Simulation summary

compound; symmetry; system; theory; remark; result
Ag5Cu4; P-3m1, trigonal; -; DFT (PBEsol); -; D(E) averaged from about 0.2 eV below to about 0.2 eV above EF 0.279 states/eV per atom
Hf3CoGe2 (100); Pnma, orthorhombic; 15.8-Å-thick slab; DFT (r2SCAN); -; D(E) averaged from about 0.2 eV below to about 0.2 eV above EF 0.634 states/eV per atom
V2Ru; Cmcm; -; DFT (PBEsol); -; D(E) averaged from about 0.2 eV below to about 0.2 eV above EF 0.682 states/eV per atom
IrPt (100); P4/nmm, tetragonal; 8.2-Å-thick slab; r2SCAN+SOC; -; D(E) averaged from about 0.2 eV below to about 0.2 eV above EF 1.309 states/eV per atom
Na; Im-3m; (111) surface, 9.6 Å film; DFT (r2SCAN); -; D(E) averaged from about 0.2 eV below to about 0.2 eV above EF 0.529 states/eV per atom
CaPtAs; P-6m2, hexagonal; -; OFR2; -; "D(E) averaged from about 0.2 eV below to about 0.2 eV above EF 0.454 states/eV per atom; mean magnitude of the group velocity on the Fermi surface 6.100 10⁵ m/s"
Sc2RuGeSi; C2/m; (010) surface, 6.1 Å film; hybrid DFT (HSE06); -; D(E) averaged from about 0.2 eV below to about 0.2 eV above EF 0.467 states/eV per atom
Mg3Ge2; P43212; (101) surface, 9.9 Å film; hybrid DFT (HSE06); -; D(E) averaged from about 0.2 eV below to about 0.2 eV above EF 0.184 states/eV per atom
WRu2Zn; Fm-3m; (110) surface, 8.6 Å film; BLYP; -; D(E) averaged from about 0.2 eV below to about 0.2 eV above EF 0.632 states/eV per atom
MgIn8; I4/mmm, tetragonal; -; DFT (PBEsol); doubtful; D(E) averaged from about 0.2 eV below to about 0.2 eV above EF 0.397 states/eV per atom
Y6C2NTe3; -; (010) film, about 11 Å thick ({11-20} on the underlying hexagonal axes), with Se for the outermost Te; DFT (r2SCAN); -; D(E) averaged from about 0.2 eV below to about 0.2 eV above EF 0.435 states/eV per atom
ZrTa2C3; C2/c; (010) surface, 4.8 Å film; DFT (r2SCAN); -; D(E) averaged from about 0.2 eV below to about 0.2 eV above EF 0.501 states/eV per atom
Hf3In4 (110); P4/mbm, tetragonal; 14.3-Å-thick slab; N12; -; D(E) averaged from about 0.2 eV below to about 0.2 eV above EF 0.820 states/eV per atom
Mo2Zn (10-10); P-3m1, trigonal; 19.1-Å-thick slab; DFT (PBEsol); -; D(E) averaged from about 0.2 eV below to about 0.2 eV above EF 0.632 states/eV per atom
NbIr4Al5 (101); P4/mmm, tetragonal; 8.7-Å-thick slab; hybrid DFT (HSE06); -; D(E) averaged from about 0.2 eV below to about 0.2 eV above EF 0.296 states/eV per atom
Ti2ZnAl3; -; thin (100)-oriented layer, film thickness ~8 Å, plane indexed on the ordered lattice, Sn replacing the outermost Al atoms; DFT (PBEsol); -; D(E) averaged from about 0.2 eV below to about 0.2 eV above EF 0.613 states/eV per atom
TiRhCoZn; F-43m, cubic; -; hybrid DFT (HSE06); -; D(E) averaged from about 0.2 eV below to about 0.2 eV above EF 0.078 states/eV per atom
V4Mo5; I4/mmm, tetragonal; -; DFT (r2SCAN); -; D(E) averaged from about 0.2 eV below to about 0.2 eV above EF 0.653 states/eV per atom
YScCu2Ga2; P-3m1; (11-20) surface, 6.4 Å film; HSE12; -; D(E) averaged from about 0.2 eV below to about 0.2 eV above EF 0.487 states/eV per atom
NbW4S10; Cm, monoclinic; ultrathin sheet, number of layers: 1; DFT (r2SCAN); -; D(E) averaged from about 0.2 eV below to about 0.2 eV above EF 0.236 states/eV per atom
Rb2CoF4 (001); I4/mmm, tetragonal; 13.7-Å-thick slab; DFT (r2SCAN); -; "D(E) averaged from about 0.2 eV below to about 0.2 eV above EF 0.619 states/eV per atom; DOS spin polarization near EF -100 %; maximum spin magnetic moment on a single atom 2.747 μB"
Ir4Rh; I4/m, tetragonal; -; DFT (r2SCAN); -; D(E) averaged from about 0.2 eV below to about 0.2 eV above EF 0.960 states/eV per atom
RuPt3 (110); P4/mmm, tetragonal; 9.7-Å-thick slab; hybrid DFT (HSE06); doubtful; D(E) averaged from about 0.2 eV below to about 0.2 eV above EF 0.774 states/eV per atom
LaPdSb2 (100); P4/nmm, tetragonal; 4.5-Å-thick slab; DFT (r2SCAN); doubtful; D(E) averaged from about 0.2 eV below to about 0.2 eV above EF 0.490 states/eV per atom
Fe2CoPtB2; Fmm2, orthorhombic; -; DFT (PBEsol); -; "D(E) averaged from about 0.2 eV below to about 0.2 eV above EF 0.846 states/eV per atom; DOS spin polarization near EF -40.52 %; maximum spin magnetic moment on a single atom 2.062 μB"
In2Au2Sn; P21/m; (010) surface, 9.4 Å film; DFT (PBEsol); doubtful; D(E) averaged from about 0.2 eV below to about 0.2 eV above EF 0.475 states/eV per atom
TaPd2Cu (110); P4/mmm, tetragonal; 4.0-Å-thick slab; DFT (LDA); -; D(E) averaged from about 0.2 eV below to about 0.2 eV above EF 0.973 states/eV per atom
SrMgAgSn2; I-4m2; (100) surface, 13.8 Å film; r2SCAN+D3(BJ); -; D(E) averaged from about 0.2 eV below to about 0.2 eV above EF 0.248 states/eV per atom
YNiGe3; Cmmm; -; HISS; -; D(E) averaged from about 0.2 eV below to about 0.2 eV above EF 0.200 states/eV per atom
MgGa2; -; thin (0001)-oriented layer, about 10 Å thick, with indium in place of the outermost gallium; DFT (PBEsol); doubtful; D(E) averaged from about 0.2 eV below to about 0.2 eV above EF 0.482 states/eV per atom
Nb4W3; -; (0001) film, about 13 Å thick ({111} on the underlying cubic axes), with Cr for the outermost W; DFT (PBEsol); doubtful; D(E) averaged from about 0.2 eV below to about 0.2 eV above EF 0.918 states/eV per atom
Th2Pd2In (100); P4/mbm, tetragonal; 7.8-Å-thick slab; DFT (r2SCAN); -; D(E) averaged from about 0.2 eV below to about 0.2 eV above EF 0.730 states/eV per atom